Ga27As25N2 in P1; r2SCAN; density: 5.37 g/cm³; energy above competing phases: 58 meV/atom; cohesive energy: 3.34 eV/atom
KCu4MgV3O13 in P21/m; r²SCAN+U; density: 4.25 g/cm³; energy above competing phases: 3 meV/atom
Ga₃SiCN₃ in P3m1, No. 156; r²SCAN+rVV10; density: 5.50 g/cm³; energy above competing phases: 65 meV/atom; cohesive energy: 5.12 eV/atom
Ta₅N₆ in P6₃/mcm, No. 193; PBEsol; density: 13.73 g/cm³; energy above competing phases: -18 meV/atom; states at Fermi level: 0.36 per eV per atom
Ge4As2Te7 in R-3m; r²SCAN+D4; density: 6.27 g/cm³; energy above competing phases: 47 meV/atom [experiment: density = 6.3 g/cm³ (trigonal, X-ray density)]
Fe₂Sc in Fd-3m, No. 227; r2SCAN; density: 5.98 g/cm³; energy above competing phases: -75 meV/atom; cohesive energy: 4.61 eV/atom; states at Fermi level: 0.64 per eV per atom
Bi₄As₃Se in Pm, No. 6; r²SCAN+rVV10; density: 8.54 g/cm³; energy above competing phases: 57 meV/atom; cohesive energy: 2.81 eV/atom; states at Fermi level: 0.36 per eV per atom
InZn₃CuS₅ in P1, No. 1; r²SCAN+rVV10; density: 4.45 g/cm³; energy above competing phases: 11 meV/atom; cohesive energy: 3.55 eV/atom
CaAs₃ in P-1, No. 2; r2SCAN; density: 4.69 g/cm³; energy above competing phases: -27 meV/atom; cohesive energy: 3.35 eV/atom; states at Fermi level: 0.02 per eV per atom [experiment: density = 4.78 g/cm³ (CaP3 type, X-ray density, X-ray diffraction)]
Co₄Zr₄Ge₇ in I4/mmm, No. 139; PBEsol; density: 8.30 g/cm³; energy above competing phases: -28 meV/atom; states at Fermi level: 0.52 per eV per atom
ZnAg₂GeS₄ in Pmn2₁, No. 31; r2SCAN; density: 4.66 g/cm³; energy above competing phases: 13 meV/atom; cohesive energy: 3.32 eV/atom [experiment: ZnAg2GeS4 (tetragonal): density = 4.6799 g/cm³ (calculated from X-ray cell)]
RbLaTa2O7 in P4/mmm; r2SCAN; density: 6.87 g/cm³; energy above competing phases: 14 meV/atom; cohesive energy: 6.88 eV/atom
TlAg₄Ac in F-43m, No. 216; r2SCAN; density: 10.68 g/cm³; energy above competing phases: -3 meV/atom; cohesive energy: 3.07 eV/atom; states at Fermi level: 0.12 per eV per atom
SnPt₂Li₂ in P-3m1, No. 164; r²SCAN+rVV10; density: 9.63 g/cm³; energy above competing phases: 188 meV/atom; cohesive energy: 4.26 eV/atom; states at Fermi level: 0.36 per eV per atom
RhScSi₂ in Pnma, No. 62; r2SCAN; density: 5.61 g/cm³; energy above competing phases: -32 meV/atom; cohesive energy: 5.64 eV/atom; states at Fermi level: 0.17 per eV per atom [experiment: density = 5.62 g/cm³ (ordered YZn3 type, from lattice constants, X-ray diffraction)]
ZnBiO₃ in R3, No. 146; r²SCAN+rVV10; density: 8.55 g/cm³; energy above competing phases: 108 meV/atom; cohesive energy: 3.82 eV/atom